First-principles data

With HSE06@PBE, we obtain for ferroelectric LiNbO3 a computed E_gap of 5.45 eV. Experimentally, it has a band gap of 4.19 eV (ultraviolet reflectivity). Calculations on high quartz (SiO2) (+0.8% (11-20) biaxial strain) with HSE06@PBE yield a computed E_gap of 7.33 eV. As measured, unstrained SiO2 (phase not stated) has a band gap of 9.0 eV (300 K).